## Mg in place of Ti paired with a vacancy of O at the head-to-tail 90° domain wall on (101) in tetragonal PbTiO3, charge 0, defect at (0.5, 0.5, 0.5) and (0.5, 0.5, 0) of the non-polar parent's cell, one defect per 89 Å² of wall
HSE06 on r2SCAN+rVV10 geometries results
remark: not checked against measurements
binding energy of the defect to the domain wall, positive for attraction: 0.403 eV
abs(ΔE) between the two domains: 0.085 eV

## amorphous hydrogenated silicon carbide (a-SiC:H) containing 42 at.% hydrogen (Si40C44H60 model), one NH3 molecule, at one cell's bottleneck, in a ring of 9 Si and 9 C atoms, centred 1.63 Å from the nearest atom of the undisturbed glass, closest contact H to H 1.81 Å
r2SCAN+rVV10 results
remark: not checked against measurements; the glass is a bond-switching model
Ea for permeation (highest transition state on the easiest route through the glass vs. the free gas): 1.23 eV
migration barrier from the lowest-energy site to the highest saddle point on the most favorable path through the glass: 1.74 eV
zero-point contribution to the permeation barrier: 0.15 eV

## As dangling bond (backed by one Al, one Ga and one In) with added OH near the interface of Al2O3 on As-terminated In0.5Ga0.5As(001), 0.8 Å into the In0.5Ga0.5As from interface 2, the lower As-terminated (001) face of In0.5Ga0.5As against Al2O3
HISS results
remark: one site in one model; shallow levels aren't counted; a lower structure may be missing; the passivant also bonds to other atoms; the passivant doesn't stay bonded at the defect; the defect moves or rebonds away from this site; a nearby site is lower; a lower state of another sort isn't counted
preferred charge state in the p-type limit (Fermi level at the In0.5Ga0.5As VBM): 0.00 e
equilibrium charge state with EF at the conduction band edge of In0.5Ga0.5As: -2 e

## an isolated pair of neutral F and La atoms, lowest electronic state found, spin-unrestricted
scalar-relativistic Hartree-Fock results
remark: the basis may hold a barely bound electron too tightly; unlike r2SCAN's
Nα − Nβ at R = 0.35 Å: 2

## the gas-phase dissociation AsEt2 → AsEt + C2H5
B2GP-PLYP-D3(BJ)//ωB97X-D3(BJ) results
remark: not checked against measurements
bond dissociation energy at 0 K: 2.37 eV

## OH-terminated a-MoO3 (4.1 OH/nm²) as a model for molybdenum native oxide, reaction HfCp2Me2 → HfC12H16* (in which its Hf-C bond parts; HfCp2Me2 = bis(cyclopentadienyl)dimethylhafnium), 1.46 nm² cell
optB88-vdW//r2SCAN+rVV10 results
remark: not checked against measurements; one patch of a glass that a learned potential made
ΔE, separated reactants → adsorbed products: -3.49 eV

## polar orthorhombic (Pca21) HfO2 with Ce on 6.25% of the cation sites, (111) film at 0% biaxial strain, one quasi-random Hf30Ce2O64 cell, uniform polarization reversal with oxygen crossing the cation planes, through Pbcm
HSE06 on r2SCAN+rVV10 geometries results
calculated energy gap (at the transition state): 3.9 eV

## O/Ru(0001) penetration TS, 1.7 O atoms/nm², between its most stable site on the surface and that up to 2.15 Å deep
rev-vdW-DF2 results
O height above the topmost atoms of the clean surface: -0.73 angstrom
shortest d(O–Ru): 1.88 angstrom
O Bader charge: -0.90 e

## clean Si(100)-p(2×2) with buckled dimers, reacted acetylacetone (enol) (split into C5H7O (on Si) and OH (on Si)), coverage 0.85 per nm²
r2SCAN on r2SCAN+rVV10 geometries results
remark: other products may be lower
vacuum-level shift upon adsorption (vs. the adsorbate-free surface): -1.14 eV

## SiO2 (amorphous, dried, strained exposed Si, 1.4 free OH/nm²), reaction O-H* + Hf(NMe2)4 → O-Hf(NMe2)3* + HNMe2 (Hf(NMe2)4 = tetrakis(dimethylamido)hafnium) at a full inhibitor layer of butanethiol (bound by BuSH → C4H9S* + H*; 0.7 per nm²), 1.45 nm² cell
optB88-vdW//r2SCAN+rVV10 results
remark: not checked against measurements; from a constrained structure, not a true saddle; one patch of a glass that a learned potential made; the slab has a lower form
transition-state energy relative to the separated reactants: -1.22 eV
activation barrier from the adsorbed state: 0.97 eV

## amorphous oxide with a metal composition of In:Ga:Zn = 1:1:4, Zn atom (neighbours O at 1.93, 1.95 and 1.99 Å; nearest metal Zn at 2.89 Å; 1.93 Å from the defect) at an O vacancy (charge +1; the missing O was bonded to 4 Zn; nearest metals Zn at 1.8 Å, Zn at 1.9 Å, Zn at 2.0 Å, Zn at 2.3 Å and Ga at 3.5 Å)
DFT (r2SCAN) results
remark: not checked against measurements; a learned potential made the glass; the isotropic part lacks core polarization; this form is never the stable one in HSE06
A_iso(⁶⁷Zn): 90.0 MHz
smallest-magnitude ⁶⁷Zn A-tensor principal component: 81.0 MHz
intermediate-magnitude principal value of the ⁶⁷Zn hyperfine tensor: 84.0 MHz
⁶⁷Zn hyperfine tensor eigenvalue of greatest magnitude: 104 MHz

## amorphous InGaZnO4 quenched at 3 K/ps, 24 Ga atoms, defect-free, quenched sample 1
LAK on r2SCAN geometries results
remark: such values missed their lab check; a learned potential made the glass
average magnitude of the ⁷¹Ga quadrupole coupling constant C_Q over all Ga atoms: 16.4 MHz
⟨abs(C_Q)⟩ of ⁷¹Ga over the 15 sites with 4 Ga–O bonds each: 18.7 MHz
⟨abs(C_Q)⟩ of ⁷¹Ga over the 9 sites with 5 Ga–O bonds each: 12.6 MHz

## aminated monoclinic HfO2(001) surface with 3.8 NH2 and 3.8 OH groups per nm² (all in bridging sites), reaction aniline → NHPh* + H* (by N-H scission), 1.06 nm² cell, gas at 10 Pa
transition-state theory on r2SCAN+rVV10 results
remark: this method missed its lab check on sticking probabilities; the product can fall back, so it assumes a further step that takes 1 s; the slab has a lower form; with estimated vibrations
log10 of net reaction events per site per second at 150 °C, disregarding competing reactions: -8.1
log10 of net reaction events per site per second at 250 °C, disregarding competing reactions: -9.2
log10 of net reaction events per site per second at 350 °C, disregarding competing reactions: -10.0
log10 of net reaction events per site per second at 450 °C, disregarding competing reactions: -10.5

## the aqueous cleavage of the Si-Ge bond of SiH(GeH3)(SiH3)-GeH3 (a cluster model of SiGe) by HF, 3 further explicit waters, etchant at 1 mol/L, associative path
ωB97M-V/SMD//B3LYP-D4 results
remark: this method missed its lab check; in ωB97M-V/SMD it lies below a neighboring minimum, so is no barrier from that side
Gibbs free energy of the first transition state (Si-F bond formation and 2 H transfers) relative to the separated reactants at 25 °C: 78.6 kJ mol⁻¹
Gibbs free energy of TS3 (H transfer) relative to the separated reactants at 25 °C: 91.0 kJ mol⁻¹

## amorphous In-Zn-O with In:Zn = 1:1, In atom (neighbours O at 2.05, 2.08, 2.14, 2.19 and 2.29 Å; nearest metal Zn at 2.97 Å; 2.9 Å from the defect) at interstitial H (charge 0; as H on metal; nearest metals Zn at 1.8 Å, Zn at 1.8 Å, In at 2.9 Å, In at 3.0 Å and Zn at 3.2 Å)
HSE06 on r2SCAN geometries results
remark: a learned potential made the glass; the structure isn't a minimum in HSE06; this form is never the stable one in HSE06
s-projected atomic spin population (PAW sphere): -0.002 electrons
α minus β p-electron population in the atom's PAW sphere: -0.003 electrons
d contribution to the atomic spin moment inside the PAW sphere: -0.001 electrons

## amorphous Si3N4, surface groups: 4.3 NH2/nm² + 4.3 NH/nm², reaction NH2* + pyrrole → NC4H4* + NH3, 1.16 nm² cell
optB88-vdW//r2SCAN+rVV10 results
remark: not checked against measurements; its edge-sharing tetrahedra may be unusually reactive; one patch of a glass that a learned potential made; the slab has a lower form
ΔE, separated reactants → adsorbed products: -0.63 eV
ΔE, separated reactants → separated products: -0.40 eV
desorption energy of the gaseous by-product: 0.22 eV

## first-layer C_Si antisite with one dangling bond and three C nearest neighbors close to the SiO2 interface on the polar surfaces of 4H-SiC (model 4), 0.9 Å into the 4H-SiC from interface 1, the Si face, (0001), of 4H-SiC against SiO2, total charge 0, reaction: among the atoms of C• + NH3, a step that breaks Si-N and forms C-N
HISS results
remark: one path at one site in one model; not checked against measurements
initial-state energy, EIS, with the lone neutral dangling bond and NH3 in the gas phase as the energy zero: 0.40 eV

## oxygen vacancy near the a-Al2O3/a-In3GaZn2O8 interface, 5.2 Å into the amorphous In3GaZn2O8 from interface 2, at a site bonded to 2 In + 2 Zn
hybrid DFT (HSE06) results
remark: one site in one model; one charge is only metastable; the glass itself may hold the carrier; a lower structure may be missing; this method missed its lab check
trap energy ET − EV for the +2/+1 transition, with respect to the a-In3GaZn2O8 valence band: 2.91 eV
E_CBM(a-In3GaZn2O8) − ε(+2/+1): -0.65 eV
trap energy ET − EV for the +2/+1 transition, with respect to the a-Al2O3 valence band: 3.39 eV
E_CBM(a-Al2O3) − ε(+2/+1): 2.05 eV
trap energy ET − EV for the +2/0 transition, with respect to the a-In3GaZn2O8 valence band: 2.37 eV
E_CBM(a-In3GaZn2O8) − ε(+2/0): -0.11 eV

## gas-phase reaction Bi(hmds)3 → Bi(hmds)2 + hmds, hmds: bis(trimethylsilyl)amido
ωB97M(2)//PBE0-D3(BJ) results
remark: not checked against measurements
bond-breaking enthalpy at 298 K: 239.0 kJ mol⁻¹

## α-AlF3(01-12) at its fivefold-coordinated site, ligand transfer F* + SiCl2(CH3)2 → Cl* + SiFCl(CH3)2, which hands Cl to a top Al atom (originally bonded to 5 F), 1.92 nm² cell
HSE06-D3(BJ)//r2SCAN+rVV10 results
remark: r2SCAN+rVV10 missed its lab check on barriers
activation energy from the adsorbed state: 0.38 eV
transition-state energy relative to the separated reactants: -0.58 eV
activation energy of the reverse reaction, measured from the adsorbed products: 0.46 eV

## an isolated pair of neutral La and W atoms, lowest electronic state found, relative to the separate atoms
scalar-relativistic r2SCAN results
remark: not checked against measurements
potential energy of interaction with the atoms 0.4 Å apart: 8751.0 eV
potential energy of interaction with the atoms 0.45 Å apart: 6052.6 eV
potential energy of interaction with the atoms 0.5 Å apart: 4336.3 eV
potential energy of interaction with the atoms 0.6 Å apart: 2375.9 eV
potential energy of interaction with the atoms 0.7 Å apart: 1356.7 eV
potential energy of interaction with the atoms 0.8 Å apart: 802.2 eV

## pristine Mo(110), surface Mo atom (bonded to 10 Mo, and to C of the adsorbate; 0.1 Å above the adsorbate-free surface's top heavy atom; one of 2 alike) beside reacted CO2 (split into O (on Mo) and CO (on Mo)), coverage 0.89 per nm²
RPBE ΔSCF on r2SCAN+rVV10 geometries results
remark: other products may be lower
binding energy of the Mo 3d5/2 photoemission line (zero at the Fermi level, calibrated using one measured line): 227.74 eV
ΔBE(Mo 3d5/2) vs. the substrate peak: -0.16 eV

## amorphous RuSi, melt-quenched
LDA on PBEsol geometries results
remark: a learned potential made the glass
DOS(EF): 0.44 states/(eV atom)
energy above the Pm-3m crystal: 0.271 eV/atom

## bare Al(111), surface Al atom (bonded to 9 Al, and to C of the adsorbate; level with the adsorbate-free surface's top heavy atom) beside the adsorbed product of the step Ru(dmbd)(CO)3 → Ru(dmbd)(CO)2* + CO* (dmbd = 2,3-dimethylbutadiene), coverage 0.91 per nm²
RPBE ΔSCF on r2SCAN+rVV10 geometries results
remark: its lab check passed, but had no case like this; the product may have lower forms
binding energy of the Al 2p3/2 photoemission line (zero at the Fermi level, calibrated using one measured line): 72.92 eV
ΔBE(Al 2p3/2) vs. the substrate peak: 0.27 eV